Computed values

Calculations on Ag5In (space group P-62m) with r2SCAN+rVV10 yield a heat of formation of -0.05 eV per atom.

Calculations on MgLaNi4 (space group F-43m) with r2SCAN+rVV10 yield an electronic density of states near the Fermi level (within about 0.2 eV) of 0.898 states/eV per atom.